Calculated properties

SiO<sub>2</sub> in P6<sub>2</sub>22, hexagonal
functional: GGA-PBEsol
energy relative to the Ima2 structure: 2.63 meV/atom

ZnGeN<sub>2</sub> in P3m1, trigonal
functional: GGA-PBE
energy relative to the Ima2 structure: -232.4 meV/atom